Calculated properties

Task: estimate the r2SCAN+D3(BJ) result for W4Se5O3 (Cm).
Answer: average distance from the O site to its 3 nearest neighbors 2.078 Å